Computed values

Ag4 Ca5 Zn1 (1 0 0) (P4/mmm), outermost layer Ag4Zn, subsurface 5 Ca; r2SCAN meta-GGA; work function φ 3.84 eV